Computed values

trigonal Ru2RhCo3 (space group P3m1) by MACE-MPA-0 (machine-learned potential) => V/N 12.7 Å³/atom